Benchmark for ScRu4B4 (I41/acd)

Band gap. Calculations give 0.00 eV with r²SCAN. Experiment gives 0 eV (B4LuRu4 type, a metal, no gap).